Simulation summary

compound & symmetry & method & remark & computed E_gap [eV] \\
\hline
PuIn2 & Cmmm & TASK & not the ground state & 0.00 \\
BaPbAu2As2 & P-3m1 & M06-SX & - & 0.00 \\
TaNbRuCo3 & R3m & TPSS & - & 0.00 \\
Y2In2SeS5 & Cm & B1WC & - & 1.54 \\